Computed values

r2SCAN+rVV10 predicts that YZr4O3N3I4 (#25) has a density of 5.35 g/cc, an E_hull (compound itself excluded from the hull) of 109 meV atom⁻¹ and a cohesive energy per atom of 6.06 eV/atom.

r2SCAN+rVV10 gives ZnIn2SnSb4 (#82) a density of 5.70 g/cc, an E_hull (compound itself excluded from the hull) of 4 meV atom⁻¹ and a cohesive energy per atom of 2.84 eV/atom.

DFT-r2SCAN gives Ba2Y2S5 (#2) a density of 3.86 g/cc, an E_hull (compound itself excluded from the hull) of 114 meV atom⁻¹ and a cohesive energy per atom of 5.37 eV/atom.

DFT-r2SCAN predicts that Cu2GaGe (#164) has a density of 7.23 g/cc, an E_hull (compound itself excluded from the hull) of 49 meV atom⁻¹, a cohesive energy per atom of 3.67 eV/atom and a Fermi-level density of states of 0.19 per eV per atom.

DFT-r2SCAN gives FeNb5O14 (#12) a density of 4.54 g/cc, an E_hull (compound itself excluded from the hull) of 10 meV atom⁻¹ and a cohesive energy per atom of 6.56 eV/atom.

DFT-r2SCAN predicts that ZnScNb2N5 (#8) has a density of 5.69 g/cc, an E_hull (compound itself excluded from the hull) of 88 meV atom⁻¹, a cohesive energy per atom of 5.81 eV/atom and a Fermi-level density of states of 0.15 per eV per atom.

r2SCAN+rVV10 gives La2Ni2Se5 (#62) a density of 6.58 g/cc, an E_hull (compound itself excluded from the hull) of 66 meV atom⁻¹ and a cohesive energy per atom of 4.94 eV/atom.

r2SCAN+rVV10 gives LiAl(SO3)2·10H2O (#1) a density of 2.00 g/cc.

DFT-r2SCAN predicts that Sr3AuPO2 (#2) (no spin) has a density of 6.07 g/cc and a cohesive energy per atom of 4.54 eV/atom.

DFT-r2SCAN gives CuHfF2 (#13) (no spin) a density of 8.92 g/cc, a cohesive energy per atom of 5.55 eV/atom and a Fermi-level density of states of 0.196 per eV per atom.

r2SCAN+rVV10 predicts that BaLuAgTe3 (#11) has a density of 6.88 g/cc and a cohesive energy per atom of 4.34 eV/atom.

DFT-r2SCAN predicts that ThWN3 (#62) has a density of 12.16 g/cc, an E_hull (compound itself excluded from the hull) of -14 meV atom⁻¹, a cohesive energy per atom of 6.97 eV/atom and a Fermi-level density of states of 0.26 per eV per atom.